First-principles data

HSE06 on r2SCAN geometries run on amorphous InGaZnO4 (cooled at 3 K/ps), Ga atom (bonded to 4 O; 3.03 Å from the defect) (the higher in coupling of 2 such) at an O vacancy (charge +2; the missing O was bonded to 1 In, 1 Ga and 1 Zn; nearest metals Zn at 2.3 Å, Zn at 2.8 Å, Ga at 3.0 Å, Ga at 3.0 Å and In at 3.2 Å) (remark: such values missed their lab check; a learned potential made the glass) finished: ⁷¹Ga C_Q = 25.3 MHz